Within r²SCAN, the zinc manganese sulfide Zn3MnS4 (I-42m) (remark: without LO-TO splitting) is found to have a top zone-centre optical mode of 333 cm^-1.
Within PBE0, the strontium calcium oxide Sr4CaO5 (R-3m) is found to have a low-frequency dielectric constant of 16.9.
Within HSE, Zn2Sn2SbAs3 (C2) is found to have a computed energy gap of 0.53 eV.
the potassium barium niobium oxide KBa2Nb3O9 (P-3m1) (wavelength: 1000, thickness: 10) was studied in r²SCAN, where its minimum plasma energy over polarizations equals 3.73 eV, its intermediate-to-maximum principal plasma frequency ratio equals 1, its optical transmission window width above the lowest-energy plasmon equals 2.34 eV, its power reflection coefficient at 1000 nm equals 92 %, its localised surface plasmon Q factor (−ε1/ε2) for 1000 nm light equals 8.17 and its L* colour parameter equals 21.
Within HSE, the magnesium mercury zinc sulfide Mg2HgZnS4 (I-42m) is found to have a computed Eg^dir of 2.80 eV, a mass per unit volume of 4.06 g/cm^3 and an E_hull (compound itself excluded from the hull) of 15 meV/atom.
The (221) facet of tantalum boride Ta3B2 (P4/mbm) was studied in r²SCAN, where its E_surf equals 3.52 J m⁻².
γ2-Mn5Al8 was studied in r²SCAN, where its mean atomic volume equals 14.5 Å^3/atom.
Within derived from Berry phases for the Born charges (r2SCAN+U), the lanthanum molybdenum oxide La3Mo2O10 (P1) is found to have a max. principal BEC of Mo of 6.87 e.
BiWSbO6 (C2) was studied in r²SCAN, where its largest eigenvalue of κ_lat (r2SCAN, phonon BTE, T = 300 K) equals 3.69 W/mK.
Within r2SCAN+rVV10, niobium(IV) iodide (Cmc2_1) is found to have a κph,a (300 K, r2SCAN BTE) of 2.83 W/mK, a phonon thermal conductivity along b at 300 K from r²SCAN Boltzmann transport calculations of 0.60 W/mK, a c-axis lattice thermal conductivity at 300 K from the Boltzmann transport equation with r2SCAN of 0.45 W/mK, a phonon MFP at 50% of cumulative κL at 300 K from the Boltzmann transport equation with r2SCAN of 17.3 nm, an isotropic average of the lattice thermal conductivity tensor at 300 K without isotopic disorder (phonon Boltzmann equation, r2SCAN meta-GGA) of 1.29 W/mK and a fractional four-phonon contribution to the inverse lifetime of heat-carrying phonons at 300 K from Boltzmann transport theory at the r2SCAN level of 13.7 %.
TiSi2-type titanium digermanide was studied in r²SCAN, where its λep⟨(ħω)²⟩ in r²SCAN, including any correction for spin–orbit coupling equals 165 meV² and its ωln equals 20.4 meV.
the lanthanum zinc oxide La2Zn2O5 (Pnma) was studied in HSE, where its computed Eg^dir equals 3.40 eV.